Task: estimate the r2SCAN+rVV10 with HSE06 band edges result for Pm-3m TmTl(110) on Pna21 MgGeN2(010) (remark: this method failed a lab check: a barrier's change between two metals on one substrate; 4f levels left out).
Answer: electron barrier 1.97 eV and hole barrier 2.20 eV

Task: estimate the r2SCAN+rVV10 result for Pnma YF3(010) on Cmce Ba5Sb4(201).
Answer: work of separation 0.734 J/m², shortest distance across 2.48 Å and interface dipole 0.685 eV

Task: estimate the r2SCAN+rVV10 result for Pm-3n Nb3Sn(111) on R-3m Bi2Te2Se(0001).
Answer: shortest distance across 2.82 Å and interface dipole -1.16 eV

Task: estimate the a dielectric-dependent hybrid+SOC result for the junction between BaxSr1−xTiO3 (x = 0.5) and SrTiO3 grown on KTaO3(001).
Answer: hole barrier from the first layer into the second -0.0107 eV, computed first layer's gap 3.22 eV and computed second layer's gap 3.37 eV

Q: What does r²SCAN give for BeRu in contact with amorphous ZrO2 (remark: a learned potential made the glass; this method failed a lab check: effective work function on HfO₂)?
A: The effective work function is 4.17 eV.

Q: What does r2SCAN+rVV10 give for Ag(111) [Fm-3m] on Na2S(111) [Fm-3m] (remark: this method failed a lab check: work of separation)?
A: The work of separation is 0.474 J/m².

Task: estimate the r2SCAN+rVV10 result for CuAl(10-1) [C2/m] on Ru(0001) [P6_3/mmc], lattice match 3.
Answer: work of separation 4.02 J/m², shortest distance across 2.40 Å and contact potential -0.793 eV

Q: What does r2SCAN+rVV10 give for the In(101)–single-layer phosphorene interface?
A: The unrelaxed work of separation is 0.514 J/m², the spacing is 3.11 Å, the work function of the contact is 3.96 eV and the change of vacuum level on adding the sheet is 0.475 eV.

Task: estimate the r2SCAN+rVV10 result for Al(111) [Fm-3m] on SrIn2P2(0001) [P6_3/mmc].
Answer: shortest distance across 2.72 Å and interface dipole -0.426 eV

Task: estimate the r2SCAN+rVV10 result for KCl(110) [Fm-3m] on CuInSe2(101) [I-42d].
Answer: work of separation 0.412 J/m², shortest distance across 2.56 Å and interface dipole -1.56 eV

Task: estimate the r2SCAN+rVV10 result for Mo3B2(201) [P4/mbm] on Cr2AlC(10-10) [P6_3/mmc], lattice match 3.
Answer: work of separation 2.87 J/m², shortest distance across 2.03 Å and contact potential 0.298 eV

Task: estimate the r2SCAN+rVV10 result for Ca2SiO4(110) [Pnma] on CaMoO4(101) [I4_1/a].
Answer: work of separation 1.04 J/m², shortest distance across 2.22 Å and interface dipole -1.34 eV